Computed values

the reaction Co(EtCp)2* + O* → Co(EtCp)* + cyclo[C(CH2CH3)(O)CHCHCHCH]* on Co(0001); harmonic transition-state theory on optB88-vdW//rev-vdW-DF2 (remark: the same calculation in rev-vdW-DF2 missed its lab check on barriers; the program warned about an electronic state; the path may rise further; only an estimate, as no saddle converged); log10 of the forward rate constant in site⁻¹ s⁻¹ at 200 °C and unit coverages -6.3; log10 of the forward rate constant in site⁻¹ s⁻¹ at 300 °C and unit coverages -3.1; log10 of the forward rate constant in site⁻¹ s⁻¹ at 400 °C and unit coverages -0.8; log10 of the reverse rate constant in s⁻¹ at 300 °C, per site at unit coverages -5.0
fragmentation of adsorbed Si3H8 into adsorbed SiH3SiH2SiH2 and one hydrogen adatom on the Si-terminated (111) face of C54 TiSi2 precovered with bromine at an areal density of 8.8 atoms/nm², A = 1.36 nm²; harmonic transition-state theory on RPBE//rev-vdW-DF2 (remark: the surface itself rearranges; the layer rearranges into a lower form than its reference; it may split as it lands; the layer has a lower arrangement that the search missed; counts from the reactant's rearranged layer; the top may be too high, as its layer is in a higher form than the reactant's; the search may have missed a lower arrangement of the layer; may include a further rebuilding of the surface; the layer is metastable; the reactant is unbound in this method, so this means little); log10 k_fwd (s⁻¹) at 200 °C -21.7; log10 k_fwd (s⁻¹) at 300 °C -15.8; log10 k_fwd (s⁻¹) at 400 °C -11.7
SiH3N(CH3)2(ads) → SiH2N(CH3)2(ads) + H(ads) on Si-terminated Mo3Si(110), PF3-precovered at 3.7 nm⁻², A = 1.35 nm²; harmonic transition-state theory on rev-vdW-DF2 (remark: this method missed its lab check on clean surfaces' barriers; the layer rearranges into a higher form than its reference, and a lower one may exist; may be too fast, as any rise to the separated fragments isn't counted); log10 k_fwd (s⁻¹) at 200 °C 12.3; log10 k_fwd (s⁻¹) at 300 °C 12.5; log10 k_fwd (s⁻¹) at 400 °C 12.6; log10 of the reactive sticking probability at 300 °C, assuming no blocking by the layer 0.0
surface reaction Al(CH3)2Cl(ads) + NiCl2(ads) → Al(CH3)2Cl2(ads) + NiCl(ads) on Al-terminated Ni2Al3(10-11); harmonic transition-state theory on RPBE//rev-vdW-DF2 (remark: a lower path, on which other bonds change too, may exist); log10 of the forward rate constant in site⁻¹ s⁻¹ at 200 °C and unit coverages 1.6; log10 of the forward rate constant in site⁻¹ s⁻¹ at 300 °C and unit coverages 3.6; log10 of the forward rate constant in site⁻¹ s⁻¹ at 400 °C and unit coverages 5.0; log10 of the reverse rate constant in s⁻¹ at 300 °C, per site at unit coverages 2.6
loss of one Cl atom from adsorbed AlClI to the surface, forming AlI* and Cl*, on Al-terminated NiAl(100); harmonic transition-state theory on RPBE//rev-vdW-DF2; log10 k_fwd (s⁻¹) at 200 °C 10.3; log10 k_fwd (s⁻¹) at 300 °C 10.7; log10 k_fwd (s⁻¹) at 400 °C 10.9; log10 of the reverse rate constant in s⁻¹ at 300 °C, per site at unit coverages 5.9
reaction Rh(MeCp)(chd)* → Rh(cyclo[C(CH2)CHCHCHCH])(chd)* + H* on Rh(211) precovered with 7.9 O per nm², 1.78 nm² cell, chd: 1,3-cyclohexadiene; harmonic transition-state theory on RPBE//rev-vdW-DF2 (remark: the layer rearranges into a higher form than its reference, and a lower one may exist; an adsorbate's ring lies on the surface, and has nearly left its metal; may be too fast, as any rise to the separated fragments isn't counted; the reactant is unbound in this method, so this means little); log10 k_fwd (s⁻¹) at 200 °C 5.0; log10 k_fwd (s⁻¹) at 300 °C 6.4; log10 k_fwd (s⁻¹) at 400 °C 7.3
dissociation of adsorbed (CH3)2NNH2 into adsorbed CH3N(CH2)NH2 and H on N(CH3)2-precovered Mo(110) (4.5 N(CH3)2 per nm²), A = 1.12 nm²; harmonic transition-state theory on optB88-vdW//rev-vdW-DF2 (remark: the same calculation in rev-vdW-DF2 missed its lab check on clean surfaces' barriers; the layer rearranges into a higher form than its reference, and a lower one may exist; the barrier may be too high, as the path starts above the reactants' lowest state; may be too fast, as any rise to the separated fragments isn't counted); log10 k_fwd (s⁻¹) at 200 °C 3.4; log10 k_fwd (s⁻¹) at 300 °C 5.0; log10 k_fwd (s⁻¹) at 400 °C 6.1
the reaction Al(CH3)I2* → Al(CH3)I* + I* on Al/Cu-terminated η2-CuAl(001) (axes b < c < a); harmonic transition-state theory on r²SCAN+rVV10//rev-vdW-DF2 (remark: the same calculation in rev-vdW-DF2 missed its lab check on barriers; the saddle has no imaginary mode on a rigid slab); log10 k_fwd (s⁻¹) at 200 °C 7.8; log10 k_fwd (s⁻¹) at 300 °C 8.7; log10 k_fwd (s⁻¹) at 400 °C 9.3; log10 of the reverse rate constant in s⁻¹ at 300 °C, per site at unit coverages 10.2; base-10 logarithm of the reactive sticking coefficient at 300 °C 0.0
the reaction Ni(Me-amd)* → Ni* + Me-amd* on Si-terminated NiSi2(111) precovered with 5.2 CH3 per nm², 1.15 nm² cell, Me-amd: N,N'-dimethylacetamidinate; harmonic transition-state theory on rev-vdW-DF2 (remark: this method missed its lab check on clean surfaces' barriers; the barrier may be too high, as the path starts above the reactants' lowest state; the saddle has no imaginary mode on a rigid slab); log10 k_fwd (s⁻¹) at 200 °C -2.5; log10 k_fwd (s⁻¹) at 300 °C 0.2; log10 k_fwd (s⁻¹) at 400 °C 2.1; log10 of the reverse rate constant in s⁻¹ at 300 °C, per site at unit coverages 2.7
H elimination from adsorbed SiH2Cl2 to adsorbed SiHCl2 on Si-terminated IrSi(011) (lattice axes b < a < c) carrying 5.1 F/nm², A = 1.57 nm²; harmonic transition-state theory on RPBE//rev-vdW-DF2 (remark: it may split as it lands; the reactant is unbound in this method, so this means little); log10 k_fwd (s⁻¹) at 200 °C 9.5; log10 k_fwd (s⁻¹) at 300 °C 9.9; log10 k_fwd (s⁻¹) at 400 °C 10.2
SiHI* → SiI* + H* on Si/Ti-terminated Ti5Si3(0001); harmonic transition-state theory on RPBE//rev-vdW-DF2 (remark: the program warned about an electronic state); log10 k_fwd (s⁻¹) at 200 °C 3.3; log10 k_fwd (s⁻¹) at 300 °C 5.0; log10 k_fwd (s⁻¹) at 400 °C 6.3; log10 of the reverse rate constant in s⁻¹ at 300 °C, per site at unit coverages 0.2
the reaction SiBr2CH3* → SiBrCH3* + Br* on Si-terminated ZrSi2(021) (axes c < a < b); harmonic transition-state theory on optB88-vdW//rev-vdW-DF2 (remark: the same calculation in rev-vdW-DF2 missed its lab check on barriers; the saddle has no imaginary mode on a rigid slab; further bonds break past the saddle); log10 k_fwd (s⁻¹) at 200 °C 9.4; log10 k_fwd (s⁻¹) at 300 °C 10.0; log10 k_fwd (s⁻¹) at 400 °C 10.4; log10 of the reverse rate constant in s⁻¹ at 300 °C, per site at unit coverages 4.6
dissociation of adsorbed HCOOH into adsorbed COOH and H on C2H5-precovered Ru(0001) (4.9 C2H5 per nm²), A = 1.02 nm²; harmonic transition-state theory on optB88-vdW//rev-vdW-DF2 (remark: the same calculation in rev-vdW-DF2 missed its lab check on clean surfaces' barriers; the layer has a lower arrangement that the search missed; the search may have missed a lower arrangement of the layer; the barrier may be far too high, as the top wasn't joined to the reactant; no saddle, as the path falls straight to the products); log10 k_fwd (s⁻¹) at 200 °C 9.6; log10 k_fwd (s⁻¹) at 300 °C 10.2; log10 k_fwd (s⁻¹) at 400 °C 10.5; log10 of the reverse rate constant in s⁻¹ at 300 °C, per site at unit coverages 4.1
the reaction Ir(C2H4)2(acac)* → Ir(C2H4)2* + acac* on Ir(211) precovered with 7.7 O per nm², 1.82 nm² cell, acac: acetylacetonate; harmonic transition-state theory on rev-vdW-DF2 (remark: this method missed its lab check on clean surfaces' barriers; the barrier may be too high, as the path starts above the reactants' lowest state; only an estimate, as no saddle converged; may be too fast, as any rise to the separated fragments isn't counted); log10 k_fwd (s⁻¹) at 200 °C -4.8; log10 k_fwd (s⁻¹) at 300 °C -1.8; log10 k_fwd (s⁻¹) at 400 °C 0.4; log10 of the reactive sticking probability at 300 °C, assuming no blocking by the layer -2.4
splitting of surface-bound WO2Cl2 into adsorbed WOCl2 and one oxygen adatom on the silicon-terminated (112) face of tetragonal WSi2 precovered with 18.5 tungsten atoms per square nanometer, A = 1.24 nm²; harmonic transition-state theory on rev-vdW-DF2 (remark: this method missed its lab check on clean surfaces' barriers; the surface itself rearranges; an adsorbed state may be short-lived; it may split as it lands; the barrier may be too high, as the path starts above the reactants' lowest state; the layer is metastable; only an estimate, as no saddle converged; may be too fast, as any rise to the separated fragments isn't counted; further bonds break past the saddle); log10 k_fwd (s⁻¹) at 200 °C 0.8; log10 k_fwd (s⁻¹) at 300 °C 3.0; log10 k_fwd (s⁻¹) at 400 °C 4.5
I-loss step SiI2OCH(CH2N(CH3)2)(CH3)* → SiIOCH(CH2N(CH3)2)(CH3)* + I* on the mixed Ni/Si-terminated NiSi(010) slab (axes b < a < c); harmonic transition-state theory on r²SCAN+rVV10//rev-vdW-DF2 (remark: the same calculation in rev-vdW-DF2 missed its lab check on barriers; the surface itself rearranges); log10 k_fwd (s⁻¹) at 200 °C 11.1; log10 k_fwd (s⁻¹) at 300 °C 11.4; log10 k_fwd (s⁻¹) at 400 °C 11.6